LAK predicts that Ge-site In (InGe) in tetragonal germanium(IV) sulfide (space group No. 122) (1 out of 16) (remark: doubtful: it includes the strain energy of another functional's geometry) has a substitution energy E_sub of 0.68 eV.
GGA-PBEsol gives neutral antisite Al on the Nb sublattice (AlNb) (next to 1 Al, 8 Co and 5 Nb) in tetragonal NbRuCoAl (space group No. 99) (vs. pure elements, 48 atoms/cell) (remark: not the ground state) an E_form of -0.99 eV.
r2SCAN+rVV10 gives scheelite-type calcium molybdate(001) surface (space group No. 88) (8.5 Å thin film) an ionization potential of 7.76 eV.
HSEsol predicts that Mo substituting for Ta (site 3 of 3) in Ta6TiC7 (space group R-3m) (5.56% Mo) has a D(E) averaged from about 0.4 eV below to about 0.4 eV above EF of 0.250 states/eV per atom.
PET-MAD-S 1.6 (machine-learned potential) predicts that a neutral vanadium-site vacancy (v(V)) in tetragonal V2MoFe (space group No. 123) (vs. pure elements, 32 atoms/cell) has an E_form of 3.50 eV.
LDA predicts that VO3 (space group C2/m) has a calculated largest Eg near the Fermi energy of 1.589 eV and a calculated energy gap between occupied and unoccupied states of 0.062 eV.
MACE-MPA-0 (machine-learned potential) predicts that CoNi4Cu5 (space group C2/m) has a B0 of 159 GPa.
r2SCAN+D3(BJ) predicts that a neutral H interstitial (H(i)) in trigonal ZrTiSnS6 (space group No. 156) (supercell size: 36 atoms) has a greatest distance moved by any host atom of 0.143 angstrom.
r²SCAN gives monoclinic SrSn5Te6(010) surface (space group No. 12) (6.7 Å thin film) a surface energy per unit area of 0.49 J m⁻².
GAM gives the (010) surface of alpha-PbO2 (space group Pbcn) (14.8 Å film) an ionization potential of 7.10 eV.
GGA-PBEsol predicts that hexagonal Ba2Au2SnAs(11-20) surface (space group No. 187) (6.9 Å thin film) has a D(E) averaged from about 0.2 eV below to about 0.2 eV above EF of 0.795 states/eV per atom.
HSE06 predicts that rhombohedral AgCu6(11-20) surface (space group No. 148) (3.4 Å thin film) (remark: doubtful: it includes the strain energy of another functional's geometry) has a surface energy per unit area of 1.35 J m⁻².